Computed values

Cs4SeTe in R-3m by DFT (PBEsol) => total (electronic + ionic) dielectric constant 7
Sn2ZrF8 in C2/m, -1.2% biaxial strain in the (001) plane by rVV10 => ΔE vs. the undeformed cell 0.922 meV/atom, avg. in-plane stress (+ = tension) -0.698 GPa